| crystal | space group | case | theory | remark | result |
|---|---|---|---|---|---|
| β-Si3N4(0001) with 6.0 F and 6.0 NH per nm² | - | recoil ejection of NH from the surface, kick 50° from the outward normal at a random open azimuth to the group NH as a whole, which has 2 N-Si bonds to the surface and whose N lies 1.32 Å below the highest atom, 1.50 nm² cell at 0 K | HSE06 on r²SCAN geometries | not checked against measurements | frozen-atom removal energy (to take neutral NH far away with every atom frozen) 7.58 eV |
| Ca3TlN | Pm-3m | r2SCAN structure | r²SCAN + spin-orbit coupling + Boltzmann transport with a constant mean free path | not checked against measurements | transverse orbital magnetoresistance Δρ/ρ (averaged over three axes, with field times mean free path at 100 T nm) 0.41 %; transverse orbital magnetoresistance Δρ/ρ (averaged over three axes, with field times mean free path at 1000 T nm) 23 %; longitudinal orbital magnetoresistance Δρ/ρ (averaged over three axes, with field times mean free path at 100 T nm) 0.039 %; longitudinal orbital magnetoresistance Δρ/ρ (averaged over three axes, with field times mean free path at 1000 T nm) 1.5 % |
| ScF3(100) at its fivefold site | - | reaction Sc* + F* + SiCl4(g) → ScCl* + SiFCl3(g) at a top Sc atom (originally bonded to 5 F), 1.62 nm² cell | HSE06-D3(BJ)//r²SCAN+rVV10 | not checked against measurements | reaction energy of the ligand's uptake -0.39 eV |
| Al(CH<sub>2</sub>CHCH<sub>2</sub>)Cl<sub>2</sub> adsorbed on IrAl(110) exposing both Al and Ir atoms | - | - | detailed balance with unit sticking on optB88-vdW//rev-vdW-DF2 | the same calculation in rev-vdW-DF2 missed its lab check on binding energies | log10 of the desorption rate constant in s⁻¹ (200 °C) -9.4; log10 of the desorption rate constant in s⁻¹ (300 °C) -4.4; log10 of the desorption rate constant in s⁻¹ (400 °C) -0.9 |
| gas-phase reaction ReCp(CO)2(CNMe) → ReCp(CO)(CNMe) + CO | - | CNMe: methyl isocyanide | a collision-limit estimate on r²SCAN-D4//PBE0-D3(BJ) | not checked against measurements; a ground state's spin is unsure | log10 of an upper bound on the high-pressure rate constant in s⁻¹ (200 °C) -16.8; log10 of an upper bound on the high-pressure rate constant in s⁻¹ (300 °C) -10.8; log10 of an upper bound on the high-pressure rate constant in s⁻¹ (400 °C) -6.5 |
| H<sub>2</sub>O adsorbed on Si-terminated TiSi<sub>2</sub>(111) (Strukturbericht C54) | - | - | r²SCAN+rVV10//rev-vdW-DF2 | the same calculation in rev-vdW-DF2 missed its lab check on binding energies | harmonic free energy of adsorption at 10 Pa (200 °C) 0.67 eV; harmonic free energy of adsorption at 10 Pa (300 °C) 0.88 eV; harmonic free energy of adsorption at 10 Pa (400 °C) 1.09 eV |
| HfO<sub>2</sub>(-111) (monoclinic, hydroxylated, 2.3 terminal OH nm⁻² + 2.3 bridging OH nm⁻²) | - | C atom (in C4H12NSi; bonded to 3 H and Si; one of 2 alike) of the adsorbed product of the step O-H* + SiMe2(NMe2)2 → O-SiMe2(NMe2)* + HNMe2, adsorbate coverage of 0.76 per nm² | PBEsol ΔSCF on r²SCAN+rVV10 geometries | not checked against measurements; the product may have lower forms | core-level C 1s binding-energy shift (relative to C bonded to 3 H and Si in gaseous SiMe2(NMe2)2) -0.26 eV |
| a-InGaZnO<sub>4</sub> obtained at a quenching rate of 3 K ps⁻¹ | - | In atom (bonded to 6 O; 3.48 Å from the defect) at an O vacancy holding one H (charge -1; as H on metal; the missing O was bonded to 2 In and 1 Zn; nearest metals In at 1.8 Å, In at 1.8 Å, Zn at 2.0 Å, Ga at 3.0 Å and Ga at 3.4 Å) | DFT (r2SCAN) | not checked against measurements; a learned potential made the glass; metals trap two of the electrons, and in HSE06 such forms are almost never as stable as charge +1; without the cell's charged background, about 0.2 eV higher per unit of positive charge; with the core hole its sign may differ | initial-state In 1s binding-energy shift (relative to its element's mean in the defect-free film) -0.31 eV; initial-state In 1s binding-energy shift (relative to the same atom without the defect) 0.04 eV |